{"formula": "TaSiCSn", "sg": "Pmm2, no. 25", "xc": "PBEsol", "density of states within about 0.2 eV of the Fermi level [states/eV per atom]": 0.545, "mean Fermi velocity [10⁵ m/s]": 3.695}
{"formula": "hafnium tungsten oxide HfWO₅", "sg": "I4mm, no. 107", "case": "under 8 GPa pressure", "xc": "r2SCAN", "theoretical band gap [eV]": 2.12}
{"formula": "PbSiP₂", "sg": "P3m1, no. 156", "case": "-1.6% (0001) biaxial strain", "xc": "PBE+D3(BJ)", "volume [Å³/atom]": 24.7}
{"formula": "CdS", "sg": "P63/mmc", "observed": "CdS (β): band gap 2.5 eV (single crystal)", "xc": "TPSS", "theoretical band gap [eV]": 0.94}
{"formula": "gallium yttrium nitride GaYN₂", "sg": "Cm, no. 8", "xc": "PET-MAD-S 1.6 (machine-learned potential)", "remark": "without LO-TO splitting", "highest zone-center phonon [cm-1]": 697}
{"formula": "ordered Si₀.₅Sn₀.₅", "sg": "P-6m2, no. 187", "xc": "PET-OMAD-S (machine-learned potential)", "elastic constant C44 [GPa]": 26.14, "Poisson's ratio (Hill average)": 0.279, "Vickers hardness (empirical estimate) [GPa]": 4.478, "longitudinal speed of sound in a polycrystal [km/s]": 4.612, "transverse speed of sound in a polycrystal [km/s]": 2.555, "elastic Debye temperature [K]": 283.1}
{"formula": "tetragonal lithium indium oxide", "case": "+1.5% (001) biaxial strain", "xc": "PBEsol", "remark": "doubtful", "hole mass (harmonic mean over directions) [m_e]": 1.316}
{"formula": "titanium chromium nitride Ti₅Cr₂N₇", "sg": "C2/m, no. 12", "case": "C2/m atomic arrangement with 38% mixed pairs", "xc": "PBEsol", "magnetic moment [μB/atom]": 0.20}